When Cs2Rh3Nb3Te12 (P1) is calculated with a learned potential, which relaxed it where DFT didn't, the volume, as a learned potential alone relaxes it is 33.97 Å³ per atom, the formation energy, as a learned potential alone relaxes it is -0.630 eV per atom and the energy above rivals, as a learned potential alone relaxes it is 27 meV per atom.
When Pb$_{2}$HgAu$_{2}$S$_{4}$ (C2/c) is calculated with a learned potential, which relaxed it where DFT didn't, the volume, as a learned potential alone relaxes it is 24.03 Å³ per atom, the formation energy, as a learned potential alone relaxes it is -0.186 eV per atom and the energy above rivals, as a learned potential alone relaxes it is 95 meV per atom.
When CoS$_{4}$ (Pm) is calculated with the learned potential PET-OMATPES, at its own relaxed structure and not DFT's, the volume, as a learned potential alone relaxes it is 21.98 Å³ per atom, the formation energy, as a learned potential alone relaxes it is -0.246 eV per atom and the energy above rivals, as a learned potential alone relaxes it is 27 meV per atom.
We ran a learned potential, which relaxed it where DFT didn't on CsCuCrSe$_{3}$ (Cmcm) and found that its volume, as a learned potential alone relaxes it is 24.14 Å³ per atom, its formation energy, as a learned potential alone relaxes it is -0.742 eV per atom and its energy above rivals, as a learned potential alone relaxes it is 57 meV per atom.
When Li$_{3}$PdGe (P6$_{3}$/mmc) is calculated with the learned potential PET-MAD, at its own relaxed structure and not DFT's, the volume, as a learned potential alone relaxes it is 15.87 Å³ per atom, the formation energy, as a learned potential alone relaxes it is -0.408 eV per atom and the energy above rivals, as a learned potential alone relaxes it is 85 meV per atom.
When ZnIrF$_{7}$ (Imma) is calculated with the learned potential PET-MAD, at its own relaxed structure and not DFT's, the volume, as a learned potential alone relaxes it is 14.17 Å³ per atom, the formation energy, as a learned potential alone relaxes it is -1.894 eV per atom and the energy above rivals, as a learned potential alone relaxes it is 4 meV per atom.
When ZrCl2 (P2/m) is calculated with a learned potential, which relaxed it where DFT didn't, the volume, as a learned potential alone relaxes it is 24.18 Å³ per atom, the formation energy, as a learned potential alone relaxes it is -1.814 eV per atom and the energy above rivals, as a learned potential alone relaxes it is 114 meV per atom.
We ran the learned potential PET-MAD, at its own relaxed structure and not DFT's on SrIrZn$_{4}$ (Cmcm) and found that its volume, as a learned potential alone relaxes it is 18.62 Å³ per atom, its formation energy, as a learned potential alone relaxes it is -0.287 eV per atom and its energy above rivals, as a learned potential alone relaxes it is 11 meV per atom.
When TlBiH$_{2}$F$_{6}$ (P4$_{2}$22) is calculated with the learned potential PET-MAD, at its own relaxed structure and not DFT's, the volume, as a learned potential alone relaxes it is 14.74 Å³ per atom, the formation energy, as a learned potential alone relaxes it is -2.025 eV per atom and the energy above rivals, as a learned potential alone relaxes it is 102 meV per atom.
When SrTiO$_{2}$F (I4/mcm) is calculated with a learned potential, which relaxed it where DFT didn't, the volume, as a learned potential alone relaxes it is 12.60 Å³ per atom, the formation energy, as a learned potential alone relaxes it is -3.348 eV per atom and the energy above rivals, as a learned potential alone relaxes it is 219 meV per atom.
When KBa$_{2}$TiO$_{4}$F (I4/mcm) is calculated with the learned potential PET-MAD, at its own relaxed structure and not DFT's, the volume, as a learned potential alone relaxes it is 17.76 Å³ per atom, the formation energy, as a learned potential alone relaxes it is -3.200 eV per atom and the energy above rivals, as a learned potential alone relaxes it is 29 meV per atom.
We ran a learned potential, which relaxed it where DFT didn't on Li$_{2}$MgO$_{2}$ (Fdd2) and found that its volume, as a learned potential alone relaxes it is 9.80 Å³ per atom, its formation energy, as a learned potential alone relaxes it is -2.385 eV per atom and its energy above rivals, as a learned potential alone relaxes it is 120 meV per atom.
We ran a learned potential, which relaxed it where DFT didn't on Cs$_{5}$AuSn$_{4}$ (I$\bar{4}$) and found that its volume, as a learned potential alone relaxes it is 46.43 Å³ per atom, its formation energy, as a learned potential alone relaxes it is -0.301 eV per atom and its energy above rivals, as a learned potential alone relaxes it is 47 meV per atom.
We ran a learned potential, which relaxed it where DFT didn't on Li$_{2}$Mg$_{3}$Sb$_{4}$O$_{14}$ (Cm) and found that its volume, as a learned potential alone relaxes it is 10.54 Å³ per atom, its formation energy, as a learned potential alone relaxes it is -2.128 eV per atom and its energy above rivals, as a learned potential alone relaxes it is 80 meV per atom.
When Li$_{4}$TiS$_{4}$ (I4$_{1}$/amd) is calculated with a learned potential, which relaxed it where DFT didn't, the volume, as a learned potential alone relaxes it is 18.41 Å³ per atom, the formation energy, as a learned potential alone relaxes it is -1.368 eV per atom and the energy above rivals, as a learned potential alone relaxes it is 162 meV per atom.
We ran a learned potential, which relaxed it where DFT didn't on BaPb2FeO6 (R3) and found that its volume, as a learned potential alone relaxes it is 13.41 Å³ per atom, its formation energy, as a learned potential alone relaxes it is -1.563 eV per atom and its energy above rivals, as a learned potential alone relaxes it is 111 meV per atom.
When V9Si4B (Fmmm) is calculated with a learned potential, which relaxed it where DFT didn't, the volume, as a learned potential alone relaxes it is 12.69 Å³ per atom, the formation energy, as a learned potential alone relaxes it is -0.502 eV per atom and the energy above rivals, as a learned potential alone relaxes it is 78 meV per atom.
When SrCu$_{2}$CdC$_{4}$N$_{4}$ (Pm) is calculated with a learned potential, which relaxed it where DFT didn't, the volume, as a learned potential alone relaxes it is 17.86 Å³ per atom, the formation energy, as a learned potential alone relaxes it is 0.035 eV per atom and the energy above rivals, as a learned potential alone relaxes it is 349 meV per atom.